orthorhombic GaCd₂MgLi₂ [Pmma] by DFT (PBEsol) → density ρ 5.16 g/cm³, DOS at the Fermi level 0.32 per eV per atom
monoclinic Ba₈Br₁₂O₇ [Cm] by r2SCAN+rVV10 → density ρ 4.67 g/cm³, cohesion energy 4.22 eV atom⁻¹
Li3NiSi [R3m] by r2SCAN meta-GGA → density ρ 2.79 g/cm³, signed distance to the hull of all other phases (positive above) 15 meV per atom, cohesion energy 3.11 eV atom⁻¹, DOS at the Fermi level 0.21 per eV per atom
trigonal W₄Rb₂O₁₃ [P-3], spin polarization neglected by r2SCAN meta-GGA → density ρ 6.57 g/cm³, cohesion energy 6.07 eV atom⁻¹
Ti3AlN [Pm-3m] by r2SCAN+rVV10 → density ρ 4.43 g/cm³, signed distance to the hull of all other phases (positive above) 56 meV per atom, cohesion energy 5.72 eV atom⁻¹, DOS at the Fermi level 0.78 per eV per atom
Rb2CdTiO4 [I-4] by DFT-LDA → density ρ 4.73 g/cm³
triclinic MgMoO₄·H₂O [P-1] by r2SCAN meta-GGA → density ρ 3.17 g/cm³, signed distance to the hull of all other phases (positive above) -11 meV per atom, cohesion energy 4.93 eV atom⁻¹
tetragonal CsHBr₂ [I4/mcm] by r2SCAN+rVV10 → density ρ 3.66 g/cm³, signed distance to the hull of all other phases (positive above) -5 meV per atom, cohesion energy 2.71 eV atom⁻¹
rhombohedral InSb₂Te [R-3m] by DFT (PBE) → density ρ 6.69 g/cm³, signed distance to the hull of all other phases (positive above) 222 meV per atom, cohesion energy 2.48 eV atom⁻¹, DOS at the Fermi level 0.59 per eV per atom
trigonal PdNa₂F₆ [P321] by r2SCAN meta-GGA → density ρ 3.52 g/cm³, signed distance to the hull of all other phases (positive above) -152 meV per atom, cohesion energy 3.54 eV atom⁻¹
monoclinic Ti₂Li₃O₅ [C2/m] by DFT (PBEsol) → density ρ 3.83 g/cm³, DOS at the Fermi level 0.19 per eV per atom
hexagonal Al₉Ni₂Ba [P6/mmm] by r2SCAN meta-GGA → density ρ 3.86 g/cm³, signed distance to the hull of all other phases (positive above) -10 meV per atom, cohesion energy 4.04 eV atom⁻¹, DOS at the Fermi level 0.32 per eV per atom; vs expt.: density = 3.8 g/cm³ (single crystal, measured density)
orthorhombic PtBaN [Cmcm] by r2SCAN meta-GGA → density ρ 8.30 g/cm³, cohesion energy 4.80 eV atom⁻¹, DOS at the Fermi level 0.417 per eV per atom
cubic Ga₆NiU₂ [Fm-3m] by r2SCAN meta-GGA → density ρ 9.74 g/cm³, signed distance to the hull of all other phases (positive above) -16 meV per atom, cohesion energy 4.07 eV atom⁻¹, DOS at the Fermi level 0.43 per eV per atom
Fe3AuN [Pm-3m] by r2SCAN meta-GGA → density ρ 10.75 g/cm³, signed distance to the hull of all other phases (positive above) -13 meV per atom, cohesion energy 4.53 eV atom⁻¹, DOS at the Fermi level 0.48 per eV per atom
trigonal SnKBO₃ [P-3m1] by r2SCAN meta-GGA → density ρ 3.84 g/cm³, signed distance to the hull of all other phases (positive above) 8 meV per atom, cohesion energy 5.24 eV atom⁻¹
orthorhombic Ta₂CaS₄ [Imm2] by r2SCAN meta-GGA → density ρ 6.32 g/cm³
monoclinic AlIBr₄ [C2/m] by rev-vdW-DF2 → density ρ 3.53 g/cm³
hexagonal Hg₂Th [P6/mmm] by r2SCAN meta-GGA → density ρ 13.96 g/cm³, signed distance to the hull of all other phases (positive above) 30 meV per atom, DOS at the Fermi level 0.65 per eV per atom
trigonal LaGeI [P-3m1] by DFT-LDA → density ρ 6.17 g/cm³, DOS at the Fermi level 0.40 per eV per atom
orthorhombic CdNO₃Br [Pna2₁] by r2SCAN+rVV10 → density ρ 4.20 g/cm³, cohesion energy 3.40 eV atom⁻¹
triclinic Nb₂S₃Cl₄ [P1] by r2SCAN+rVV10 → density ρ 3.34 g/cm³, signed distance to the hull of all other phases (positive above) 14 meV per atom, cohesion energy 4.47 eV atom⁻¹
trigonal diboron trioxide [P3₁21] by r2SCAN meta-GGA → density ρ 3.24 g/cm³, cohesion energy 6.65 eV atom⁻¹; vs expt.: B2O3 (amorphous): density = 1.84 g/cm³ (glass, relative density); B2O3 (phase not stated): cohesive energy = 754.43 kcal/mol, or 6.5431 eV per atom (single crystal, atomization enthalpy at 298.15 K)
LiBe2F5 [P21] by r2SCAN meta-GGA → density ρ 2.31 g/cm³, signed distance to the hull of all other phases (positive above) 13 meV per atom, cohesion energy 5.11 eV atom⁻¹
orthorhombic Sn₂LiAs₃O₁₂ [Cmm2] by r2SCAN+rVV10 → density ρ 6.04 g/cm³, signed distance to the hull of all other phases (positive above) 99 meV per atom, cohesion energy 4.44 eV atom⁻¹
rhombohedral CdZnC₂O₆ [R-3] by r2SCAN meta-GGA → density ρ 4.77 g/cm³, cohesion energy 5.02 eV atom⁻¹
SnO2 [I4/m] by r2SCAN meta-GGA → density ρ 5.53 g/cm³, cohesion energy 4.74 eV atom⁻¹; vs expt.: SnO2 (P42/mnm): cohesive energy = 4.76 eV per atom (heats of formation); SnO2 (tetragonal, P42/mnm): density = 7 g/cm³
trigonal CuPdLi₅Si₂ [P3m1] by r2SCAN meta-GGA → density ρ 3.50 g/cm³, cohesion energy 3.17 eV atom⁻¹, DOS at the Fermi level 0.34 per eV per atom
orthorhombic AuK₂Sb [Cmcm] by DFT (PBEsol) → density ρ 5.03 g/cm³
K4CdAs2 [R-3m] by r2SCAN+rVV10 → density ρ 2.64 g/cm³, signed distance to the hull of all other phases (positive above) -27 meV per atom, cohesion energy 2.12 eV atom⁻¹
rhombohedral IrAg₂Cl₆ [R-3] by vdW-DF3-opt2 → density ρ 5.18 g/cm³, signed distance to the hull of all other phases (positive above) -14 meV per atom, DOS at the Fermi level 1.07 per eV per atom
tetragonal lanthanum copper oxyselenide [P4/nmm] by r2SCAN meta-GGA → density ρ 6.81 g/cm³, signed distance to the hull of all other phases (positive above) -41 meV per atom, cohesion energy 5.52 eV atom⁻¹